Computed values

chalcopyrite lithium aluminum telluride (110) (t$_{film}$ = 15.7 Å) was studied in HSE06, where its electron affinity (EA) equals 3.33 eV. Within HSE06, TiNb$_2$Mo (110) (No. 216) (t$_{film}$ = 9.1 Å) is found to have a DOS near E$_F$ (about ±0.2 eV) of 0.874 states/eV per atom. Within r2SCAN+rVV10, a Mg$_\text{Sn}$ center in rock-salt tin telluride (on 1 of 16 sublattice sites) is found to have a substitution energy of -1.22 eV. The (10-10) surface of Ti3MoAl2 (P-3m1) (11.6 Å film) was studied in GGA-PBEsol, where its vacuum work function equals 3.99 eV. Within MACE-MPA-0 (machine-learned potential), Sc$_3$AuO$_6$ (100) (No. 2) (t$_{film}$ = 9.6 Å) is found to have a surface formation energy of 1.31 J m-2. Hf$_3$TaSb$_4$ (No. 146) was studied in GGA-PBEsol (remark: doubtful), where its mixing energy relative to HfSb and TaSb in the P213 structure equals -3.965 meV/atom. Hf$_2$TiRu$_4$Al (No. 47) was studied in GGA-PBEsol, where its incompressibility equals 220 GPa. Within GGA-PBEsol, Ga substituting for Si (5-fold site) in ThIrSi3 (I4mm) (under -2% of biaxial strain in the (001) plane (on the ordered crystal's own axes), 3.7% Ga) is found to have a DOS near E$_F$ (about ±0.4 eV) of 0.395 states/eV per atom. Sn4RuP4 (P1) was studied in GGA-PBEsol, where its directionally averaged hole effective mass (harmonic mean) equals 0.723 m0. Within TASK, FeZrBr$_6$ (No. 12) is found to have a theoretical highest occupied to lowest unoccupied eigenvalue gap of 1.418 eV. Within HISS, Mg$_2$Pd$_5$Al (No. 55) is found to have a DOS near E$_F$ (about ±0.4 eV) of 0.169 states/eV per atom. Within HSE06, TiTa$_2$Nb$_2$ (100) (No. 12) (t$_{film}$ = 20.0 Å) (remark: doubtful: it includes the strain energy of another functional's geometry) is found to have a surface formation energy of 2.87 J m-2. A Bi$_\text{Pb}$ center (site 1 of 2) in red lead (Pb$_3$O$_4$) (No. 55) (on 1 of 12 sublattice sites) was studied in MACE-MPA-0 (machine-learned potential), where its substitution energy equals -0.31 eV. HfMo$_2$N$_3$ (No. 182) was studied in r2SCAN+SOC, where its DOS near E$_F$ (about ±0.4 eV) equals 0.403 states/eV per atom. Within r²SCAN, a Sn$_\text{Ga}$ center in Ga$_2$S$_2$Se (No. 109) (on 1 of 12 sublattice sites) is found to have a theoretical widest band gap in the vicinity of the Fermi level of 1.068 eV and a theoretical highest occupied to lowest unoccupied eigenvalue gap of 0.519 eV. A Sb$_\text{As}^{0}$ center in ordered InAs$_{0.25}$Sb$_{0.75}$ (No. 121) (supercell size: 32 atoms, reference: pure elements) was studied in r2SCAN+SOC (remark: doubtful: it includes the strain energy of another functional's geometry), where its ΔE$_f$ equals 0.29 eV.